Si adatom on fcc Ir(100), one per surface cell, in-plane cell area 118 Å²
functional: r2SCAN
average interfacial Ir-Si bond length (added atoms to substrate): 2.38 angstrom